Computed values

- gaseous Si(NMe2)(OMe), name: (dimethylamido)(methoxo)silicon: binary-encounter-Bethe (BEB) theory on G0W0 levels//ωB97X-D3(BJ) (remark: not checked against measurements) electron energy at the ionization cross section maximum 73 eV